{"formula": "a regular In-O bond near the interface of amorphous Al2O3 on bixbyite In2O3(001)", "case": "0.3 Å into the amorphous Al2O3 from interface 1, total charge 0, reaction: In-O + H2 → In-H + H-O", "xc": "HSE06", "remark": "one path at one site in one model; the bonds that change differ from those named; the products have a lower arrangement; not checked against measurements", "energy of the final state relative to the neutral site alone and H2 in the gas [eV]": 0.67}
{"formula": "near-interfacial V_O in an amorphous HfO2/InGaZn4O7 bilayer, both layers amorphous", "case": "1.8 Å into the amorphous InGaZn4O7 from interface 1, total charge 0, reaction: the O vacancy + H2 → 2 H on its cations", "xc": "HISS", "remark": "one path at one site in one model; an end point may not be fully relaxed; not checked against measurements", "energy of the final state relative to the neutral site alone and H2 in the gas [eV]": -0.19}
{"formula": "a regular Al-O bond near the interface of Al2O3 on cation-terminated In0.5Ga0.5As(001)", "case": "1.3 Å into the amorphous Al2O3 from interface 1, the upper cation-terminated (001) face of In0.5Ga0.5As against Al2O3, total charge 0, reaction: among the atoms of Al-O + H2, a step that breaks Ga-O, O-Al, O-Al and H-H and forms Ga-H, In-O and O-H", "xc": "RPBE", "remark": "one path at one site in one model; not checked against measurements", "energy of the final state relative to the neutral site alone and H2 in the gas [eV]": 1.64}
{"formula": "near-interfacial V_O in an amorphous HfO2/InGaZnO4 bilayer, both layers amorphous", "case": "6.7 Å into the amorphous InGaZnO4 from interface 2, total charge 0, reaction: the O vacancy + H2 → 2 H on its cations", "xc": "HISS", "remark": "one path at one site in one model; may include a change elsewhere in the stack; the products have a lower arrangement; not checked against measurements", "energy of the final state relative to the neutral site alone and H2 in the gas [eV]": 0.29}
{"formula": "near-interfacial V_O in an amorphous HfO2/Al2O3 bilayer, both layers amorphous", "case": "0.9 Å into the amorphous Al2O3 from interface 1, total charge 0, reaction: the O vacancy + H2 → 2 H on its cations", "xc": "r²SCAN+rVV10", "remark": "one path at one site in one model; the products have a lower arrangement; not checked against measurements", "energy of the final state relative to the neutral site alone and H2 in the gas [eV]": -0.48}
{"formula": "an O vacancy near the interface of amorphous Al2O3 on amorphous InGa3Zn2O8", "case": "1.2 Å into the amorphous Al2O3 from interface 1, total charge 0, reaction: the O vacancy + H2 → 2 H on its cations", "xc": "HISS", "remark": "one path at one site in one model; the products have a lower arrangement; not checked against measurements", "energy of the final state relative to the neutral site alone and H2 in the gas [eV]": 0.22}
{"formula": "near-interfacial V_O in an amorphous Al2O3/In3GaZn2O8 bilayer, both layers amorphous", "case": "5.2 Å into the amorphous Al2O3 from interface 1, total charge 0, reaction: the O vacancy + H2 → 2 H on its cations", "xc": "r2SCAN", "remark": "one path at one site in one model; may include a change elsewhere in the stack; not checked against measurements", "energy of the final state relative to the neutral site alone and H2 in the gas [eV]": -0.71}
{"formula": "near-interfacial V_O in an amorphous HfO2/InGa3Zn2O8 bilayer, both layers amorphous", "case": "5.5 Å into the amorphous HfO2 from interface 2, total charge 0, reaction: the O vacancy + H2 → 2 H on its cations", "xc": "r²SCAN+rVV10", "remark": "one path at one site in one model; the H2 is bound to the site; may include a change elsewhere in the stack; not checked against measurements", "energy of the final state relative to the neutral site alone and H2 in the gas [eV]": -1.48}
{"formula": "an O vacancy near the interface of amorphous SiO2 on amorphous InGaZnO4", "case": "6.3 Å into the amorphous InGaZnO4 from interface 2, total charge 0, reaction: the O vacancy + H2 → 2 H on its cations", "xc": "HISS", "remark": "one path at one site in one model; an end point may not be fully relaxed; the products have a lower arrangement; not checked against measurements", "energy of the final state relative to the neutral site alone and H2 in the gas [eV]": 0.32}
{"formula": "oxygen vacancy near the a-Al2O3/β-Ga2O3(-201) interface", "case": "5.0 Å into the amorphous Al2O3 from interface 1, total charge 0, reaction: the O vacancy + H2 → 2 H on its cations", "xc": "HISS", "remark": "one path at one site in one model; not checked against measurements", "energy of the final state relative to the neutral site alone and H2 in the gas [eV]": -0.39}
{"formula": "an O vacancy near the interface of amorphous HfO2 on amorphous In3GaZn2O8", "case": "1.2 Å into the amorphous HfO2 from interface 2, total charge 0, reaction: the O vacancy + H2 → 2 H on its cations", "xc": "r2SCAN", "remark": "one path at one site in one model; an end point may not be fully relaxed; may include a change elsewhere in the stack; not checked against measurements", "energy of the final state relative to the neutral site alone and H2 in the gas [eV]": -0.26}
{"formula": "O vacancy near the interface of amorphous Al2O3 on monolayer MoS2", "case": "1.5 Å into the amorphous Al2O3 from interface 1, total charge 0, reaction: the O vacancy + H2 → 2 H on its cations", "xc": "HISS", "remark": "one path at one site in one model; an end point may not be fully relaxed; may include a change elsewhere in the stack; not checked against measurements", "energy of the final state relative to the neutral site alone and H2 in the gas [eV]": -0.76}